Compound	Symmetry	Method	Calculated energy band gap [eV]	observed
SrCeGd11Cu3O24	P1	HSE	2.4	-
Hg₂ScIn₃Sn₂S₁₂	C2/m, monoclinic	HSE	1.6	-
(COS)₃(CO₂)₁₄	P1, triclinic	HSE	6.1	-
ZnB₆N₆	P6̄2m, hexagonal	r2SCANh	1.4	-
InNbO₃ (indium niobium oxide)	R3̄, rhombohedral	r2SCAN+rVV10	0.7	-
TlVSiO₅	P3₁21, trigonal	HSE	3.9	-
Li₂SbAsO₄F₄	P1̄, triclinic	G0W0 with spin-orbit coupling	5.5	-
Si₆B₁₅N₁₄	P3̄, trigonal	HSE	0.7	-
Sr₂₃SiO₂₄	Cm, monoclinic	G0W0 with spin-orbit coupling	3.0	-
AgPb₃SiSe₄Br₃	P6₃, hexagonal	HSE	2.9	-
Ba2RhTaO6	Fm-3m	r²SCAN	1.5	-
CuSc₁₅O₁₆(SeO₃)₈	P1, triclinic	r²SCAN	1.4	-
intermetallic Mo₆₃Rh₉Al₈	P4/mmm, tetragonal	r²SCAN	0.0	-
Bi2Te3-type In₂Te₃	R3̄m, rhombohedral	HSE	0.0	In2Te3 (α, F-43m): band gap 1.1 eV (298 K)
Mn2Os3Si	I4/mmm	r²SCAN	0.0	-
Cs₂Rb₆K₆Si₄Te₃F₂₄	R3̄m, rhombohedral	r²SCAN	2.6	-
ZrPd2	P6222	r2SCAN+rVV10	0.0	-
CsMgP (cesium magnesium phosphide)	P4/nmm, tetragonal	HSE	2.0	-
Ca3Sn(CN2)4	R3m	HSE	3.2	-
Zn₃CoO₄ (zinc cobalt oxide)	Pmn2₁, orthorhombic	r2SCAN+U	1.2	-
MoZn₄In₇Sn₄P₁₆	P4̄, tetragonal	HSE	0.8	-
Pt2B	Pa-3	r²SCAN	0.0	-
Ag₃NbS₄ (silver niobium sulfide)	P4̄3n, cubic	r2SCAN+rVV10	0.6	-
KHg4Ga5Se6S6	P1	r²SCAN	1.5	-